Pb$_{2}$SeO$_{4}$F$_{2}$ (C2/c), P$_\text{O}$ (site 1 of 2), 1-in-16 replacement by r²SCAN-L => net spin magnetization integrated over the cell 1 μB, highest spin magnetic moment among all atomic sites 0.386 μB
Cu$_{2}$SiTe$_{3}$ (Cm) by BEEF-vdW => cell volume per atom 27.4 Å³ per atom
Cu2ZnGeS2Te2 (Fmm2) by HSE06 (remark: doubtful) => calculated bandgap 0.48 eV
MnNi$_{5}$ (010) (Cmmm), slab thickness = 20.9 Å by GGA-PBEsol => mean distance to the closest neighbouring atom 2.438 angstrom, separation of the film's two opposite outermost atomic planes 19.06 angstrom, shortest interatomic distance d$_{min}$ 2.404 angstrom